Calculations on KCs₃Te₂O₈ (P3̄m1, no. 164) with DFT-r2SCAN yield a minimum Te–O interatomic distance of 1.81 Å, a minimum K–O interatomic distance of 2.70 Å and a minimum Cs–O interatomic distance of 2.85 Å. Calculations on Ni₃Y₃Si (C2/m, no. 12) with DFT-r2SCAN yield a ρλ product along the least favorable axis of 35.4 ×10⁻¹⁶ Ω m². Calculations on IrMgAs (Pnma, no. 62) with DFT-r2SCAN yield a real permittivity ε′ at 633 nm of 2.4 and an absorptive part ε2 of the complex permittivity for 633 nm light of 13. Calculations on CrLuO₄Cl (C2/m, no. 12) with r2SCAN shifted to the HSE06 gap yield a RI (long-wavelength limit) of 2.15, a high-frequency dielectric constant of 4.61, a 589 nm refractive index of 2.27, a long-wavelength Δn of 0.176, a birefringence at 589 nm of 0.205 and a direct optical absorption onset E_onset at 1 μm⁻¹ of 2.93 eV. With r2SCAN+rVV10, we obtain for (C₂H₁₀N₂)Br₂ (C2/m, no. 12) an electron effective mass along c of 0.42 m0, an electron effective mass along [010] of 0.46 m0 and an effective electron mass along a* of 2.1 m0. Calculations on Au₃Ag₂Ba₈ (Cmmm, no. 65) with DFT-r2SCAN yield a total DOS at the Fermi energy calculated with SOC of 0.86 per eV per atom. Calculations on UTl₃I₇ (P1, no. 1) with r2SCAN+U yield an abs(m_spin) on U (SOC) of 1.97 Bohr magnetons and a total spin mag. moment incl. SO coupling of 1.92 μB per formula unit. Calculations on Sn₂Au₂Ni (I4₁/amd, no. 141) with DFT-r2SCAN yield an occupation n_5p per Sn atom of 2.7 and an EF-referenced center of mass of the occupied Sn 5p partial DOS of -3.76 eV.